Task: estimate the PET-OMat-S (machine-learned potential) result for CCoN₂ (P6₃/mmc, no. 194).
Answer: volume 9.1 Å^3/atom